We ran r²SCAN+rVV10 on the (110) Na$_{2}$BSO$_{4}$F$_{3}$ surface (space group P$\bar{1}$, No. 2) and found that its E$_{surf}$ is 0.4 J m⁻².
We ran r²SCAN on the (22$\bar{1}$) VSiO$_{3}$ surface (space group C2/c, No. 15) and found that its E$_{surf}$ is 1.2 J m⁻².
We ran r²SCAN on the (100) YZr$_{3}$N$_{4}$ surface (space group Pm$\bar{3}$m, No. 221) and found that its E$_{surf}$ is 1.4 J m⁻².
We ran r²SCAN+rVV10 on the (011) surface of Ca2MgTeO6 (space group P21/c) (remark: perhaps lowered by a distortion) and found that its E$_{surf}$ is 2.4 J m⁻².
We ran r²SCAN+rVV10 on the (110) BaSrAs$_{3}$ surface (space group Pnna, No. 52) and found that its E$_{surf}$ is 0.5 J m⁻².
When the (21$\bar{3}$0) ScMoSi surface (space group P$\bar{6}$2m, No. 189) is calculated with r²SCAN, the E$_{surf}$ is 2.1 J m⁻².
We ran r²SCAN on the (111) surface of La3InN (space group Cmcm) (remark: perhaps lowered by a distortion) and found that its E$_{surf}$ is 0.8 J m⁻².
We ran r²SCAN on the (20-3) surface of Ti3Nb2C4 (space group C2/m) and found that its E$_{surf}$ is 2.1 J m⁻².